First-principles data

| crystal | space group | system | method | result |
|---|---|---|---|---|
| rhombohedral Ti₂CN(112̄0) surface | R3̄m | 7.6 Å thin film | DFT-PBE | work function 3.64 eV |
| cubic SrSiO₃ | Pm3̄m | - | WC | calculated widest gap near the Fermi level 2.858 eV; calculated gap between filled and empty levels 2.858 eV |